Computed values

- RbCaSbI₆ (P312): HSE06 atomic volume 49.8 Å^3/atom
- InAl₂P₂N (Imm2): PBE0-1/3 calculated band gap 3.03 eV